r²SCAN gives FeAl in Imma (+2% biaxial strain in the (001) plane) a longest Fe–X distance (X = first-shell neighbor) of 3.197 Å and a lattice strain perpendicular to the (001) planes of -1.157 %.
r²SCAN predicts that FeAs2 in Pnnm (at 2 GPa) has a longest Fe–X distance (X = first-shell neighbor) of 2.353 Å and a ΔV/V of -1.286 %.
r²SCAN predicts that MgFe2O3 in C2/m (at 1.5 GPa) (remark: not the ground state) has a longest Fe–X distance (X = first-shell neighbor) of 2.155 Å and a ΔV/V of -0.842 %.
r²SCAN gives Ca₂FeCo₃Si₂P₂ in C2 (+1.2% biaxial strain in the (001) plane) a longest Fe–X distance (X = first-shell neighbor) of 2.239 Å and a lattice strain perpendicular to the (001) planes of -0.458 %.
HSE predicts that OsRuFe₂P₈ in C2/m (-1% uniaxial strain along [001]) has a longest Fe–X distance (X = first-shell neighbor) of 2.248 Å and an average Poisson strain of 0.169 %.
r²SCAN predicts that FeCr₂S₄ in C2/m (at 12 GPa) has a longest Fe–X distance (X = first-shell neighbor) of 2.226 Å and a ΔV/V of -7.710 %.